FePtAl2 (space group P4/mmm) / DFT-r2SCAN / unscreened intraband plasma energy 5.84 eV / minimum unscreened plasma energy over polarizations 5.50 eV / energy of the lowest plasmon mode 19.70 eV / solar absorptance α_s (opaque) 45 % / T_lum (film thickness 10 nm) 26 % / width of the photon-energy range with hyperbolic dispersion 0.00 eV
rhombohedral BiYTe3 (space group #160) / r2SCAN+rVV10 / electron band mass 0.82 m_e